We ran PBE on Li2HfWO6 [R3] (+1.5% shear strain between [0001] and [1-100]) and found that its hole effective mass (harmonic mean over directions) is 2.381 m_0, its strain energy per atom is 0.675 meV atom⁻¹ and its σ_shear is 1.315 GPa.